Simulation summary

CH₃C(O)₂CHC(CH₃)O* dissociation into CH₃C(CH)O* and CH₃C(O)O* on Cu(111) | harmonic transition-state theory on rev-vdW-DF2 (remark: this method missed its lab check on barriers) | log10(k_f/s⁻¹) at 200 °C: 9.5 | log10(k_f/s⁻¹) at 300 °C: 10.2 | log10(k_f/s⁻¹) at 400 °C: 10.8 | log10 of the site-normalized backward rate constant in s⁻¹ at unit coverages, 300 °C: 0.4
adsorbed SO₂ on hydroxylated anatase-TiO₂(001), 4.7 terminal OH/nm², molecularly adsorbed at 0.78 per nm² | rev-vdW-DF2//r²SCAN+rVV10 (remark: not checked against measurements; the real surface's reconstruction is left out) | binding energy to the surface (negative if bound): -0.43 eV
Ti(C₆H₆)₂* → Ti(C₆H₆)* + C₆H₆* step on the Al-terminated (110) facet of γ-TiAl | RPBE//rev-vdW-DF2 (remark: this method puts whole depositions too far uphill; may include the slab's own magnetism) | reaction energy at infinite separation of the adsorbed species: -1.40 eV
Si–O scission in Si(OH)₃-OH by NH₃(aq), 3 additional explicit water molecules, 1 M etchant, associative mechanism | DLPNO-CCSD(T)/CBS//B3LYP-D4 plus ωB97M-V/SMD solvation (remark: this method missed its lab check) | Gibbs free energy barrier at 25 °C (largest rise from the reactants or any preceding minimum): 118.8 kJ mol⁻¹ | base-10 logarithm of the per-bond Eyring rate in s⁻¹ at 25 °C and an etchant concentration of 1 mol L⁻¹: -8.0
clean Ru(0001) surface versus an a-SiO₂ surface with 4.1 OH groups per nm², initial uptake of tricarbonyl(trimethylenemethane)ruthenium after the inhibitor iodoethane (100 Pa; a layer with a one-molecule gap in each cell wherever it stays), 10 Pa precursor partial pressure | transition-state theory on r²SCAN+rVV10 (no better than guessing on published processes) (remark: this method missed its lab check on sticking probabilities; first steps on ideal surfaces, not a film's selectivity; one patch of a glass that a learned potential made; the reference surface relaxed to a lower form; the slab has a lower form; this approach missed its lab check on selectivity; uptake on Ru(0001) may be too high) | log10 of the uptake rate ratio of Ru(0001) to SiO₂ at 150 °C: 7.6
polar orthorhombic (Pca21) ZrO2 with Ti on 9.38% of the cation sites, stress-free, one quasi-random Zr29Ti3O64 cell, single domain, axis 1 the long one and 3 along the polarization as counted from fluorite | r²SCAN+rVV10 (remark: not checked against measurements) | C44: 79 GPa | C55: 70 GPa | C66: 113 GPa
two-atom system of uncharged K and Co in free space, lowest state found, head-on (180° c.m. scattering), c.m. energies | scalar-relativistic CCSD(T) (remark: not checked against measurements) | closest-approach distance at 1000 eV: 0.4971 angstrom | closest-approach distance at 3000 eV: 0.3317 angstrom
α-cristobalite SiO2(101) with 4.9 single silanols per nm², C atom (in C7H19HfN2O; bonded to 3 H and N; 3.1 Å above the adsorbate-free surface's top heavy atom) of the adsorbed product of the step O-Hf(NEtMe)3* + MeOH → O-Hf(NEtMe)2(OMe)* + HNEtMe (earlier: Hf(NEtMe)4 binds at O-H and loses NEtMe as HNEtMe), coverage 0.61 per nm² | r²SCAN ΔSCF on r²SCAN+rVV10 geometries (remark: not checked against measurements; the product may have lower forms) | carbon 1s core-level shift (CLS) from the C site with 3 H and one N as nearest neighbours in an isolated Hf(NEtMe)4 molecule: 0.36 eV | carbon 1s chemical shift (initial-state part only) vs. C bonded to 3 H and N in gas-phase tetrakis(ethylmethylamino)hafnium: 0.72 eV | C 1s core-level shift (final-state part only) vs. C bonded to 3 H and N in gas-phase tetrakis(ethylmethylamino)hafnium: -0.36 eV
ruthenium adatom on a free-standing trigonal-prismatic (2H) MoTe₂ monolayer | dielectric-dependent range-separated hybrid r²SCAN (remark: the same atoms are lower as another defect; such values missed their lab check) | ε(+1/0) − E_v: 0.60 eV | E_c − ε(+1/0): 1.30 eV | (+1/0) charge transition level relative to the vacuum level: -4.80 eV | ε(0/−1) − E_v: 1.50 eV | E_c − ε(0/−1): 0.41 eV | (0/-1) charge transition level relative to the vacuum level: -3.90 eV
TiN(111) ending in a complete oxygen layer at the would-be nitrogen sites, with every third O atom bonded to H, reaction O-H* + Ru(EtCp)(NC4H4) → O-Ru(EtCp)* + pyrrole (Ru(EtCp)(NC4H4) = (ethylcyclopentadienyl)(pyrrolyl)ruthenium), 0.93 nm² of surface per supercell | optB88-vdW//r²SCAN+rVV10 (remark: r2SCAN+rVV10 missed its lab check on barriers; a higher saddle may lie on the way; an unconfirmed saddle) | activation energy E_a referenced to the adsorbed state: 1.41 eV | E_TS relative to the separated reactants: -0.07 eV
the gas-phase ion-pair formation e⁻ + LuOF → LuO⁺ + F⁻ + e⁻ | ωB97M-V//ωB97X-D3(BJ) (remark: not checked against measurements) | thermochemical threshold E_th(0 K): 9.19 eV
dissociative electron attachment to gas-phase WF₂Cl₂ yielding WF₂Cl⁻ + Cl | B2GP-PLYP-D3(BJ)//ωB97X-D3(BJ) (remark: not checked against measurements) | thermochemical threshold E_th(0 K): 2.41 eV